Simulation summary

According to PBEsol on HSE06 geometries, Ti substituting for Si adjacent to F substituting for C (Ti(Si)–F(C)) in 4H-CSi [P6_3mc] (4H polytype, charge 0, spin 1/2, on the hexagonal site of Si and the quasi-cubic site of C, about Cs symmetry, nucleus: C with 4 Si at 1.89 to 1.93 Å, 3.48 Å from the atom with the most spin, mean of 2 alike) has a ¹³C Fermi contact term a of 26.7 MHz, an anisotropic ¹³C HFC A_aniso (A∥ = A_iso + 2A_aniso) of 2.68 MHz and an atomic spin population (Voronoi partitioning) of 0.035 electrons. At the DD-PBE0 on HSE06 geometries level, a substitutional Pd atom (Pd(C)) in cubic C [Fd-3m] (charge 0, spin 1, about C3v symmetry, nucleus: C with 3 C at 1.48 to 1.51 Å and 1 Pd at 1.86 Å, 1.86 Å from the atom with the most spin, mean of 3 alike) shows a ¹³C Fermi contact term a of 19.1 MHz, an anisotropic ¹³C HFC A_aniso (A∥ = A_iso + 2A_aniso) of 19.6 MHz and an atomic spin population (Voronoi partitioning) of 0.319 electrons.